Computed values

ωB97X-D3(BJ) gives gaseous NiCl(OH)⁻ (doublet, anion of: chloro(hydroxo)nickel) a R_Ni–Cl of 2.164 Å, a R_Ni–O of 1.825 Å and a θ(Cl–Ni–O) of 178 degrees.
ωB97X-D3(BJ) predicts that gas-phase ligand exchange between Ni(TMEDA)Cl$_{2}$ and BH$_{3}$ to give NiH(TMEDA)Cl and BH$_{2}$Cl (tmeda: tetramethylethylenediamine) has a R_Ni–Cl (reacting bond in reactant 1) of 2.21 Å, a BO_Mayer(Ni–Cl) of the reacting bond in reactant 1 of 0.83, a q(Ni) (Hirshfeld, reactant 1) of 0.28 e, a reacting B-H bond distance in reactant 2 of 1.20 Å, a MBO of the reacting B–H bond in reactant 2 of 0.98 and a Hirshfeld charge on B in the second reactant of 0.18 e.
ωB97X-D3(BJ) predicts that an intermediate of the gas-phase ligand exchange Ni(tmeda)Cl2 + AlH(CH3)2 → NiH(tmeda)Cl + Al(CH3)2Cl (triplet, with both the old and the new bonds; tmeda: tetramethylethylenediamine) has a Ni–Cl distance (bond broken in the reaction) of 2.53 Å, a Ni-Cl Mayer bond order (bond broken by the reaction) of 0.35, an Al–H distance (bond broken in the reaction) of 1.71 Å, an Al-H Mayer bond order (bond broken by the reaction) of 0.46, a d(Ni–H) for the bond formed by the reaction of 1.68 Å and a Mayer bond order (MBO) of the Ni–H bond created during the reaction of 0.47.
ωB97X-D3(BJ) predicts that the gas-phase ligand-exchange reaction NiCl$_{2}$ + Al(CH$_{3}$)$_{3}$ → Ni(CH$_{3}$)Cl + Al(CH$_{3}$)$_{2}$Cl has a R_Ni–Cl (reacting bond in reactant 1) of 2.07 Å, a BO_Mayer(Ni–Cl) of the reacting bond in reactant 1 of 1.15, a q(Ni) (Hirshfeld, reactant 1) of 0.41 e, a reacting Al-C bond distance in reactant 2 of 1.96 Å, a MBO of the reacting Al–C bond in reactant 2 of 1.05 and a Hirshfeld charge on Al in the second reactant of 0.59 e.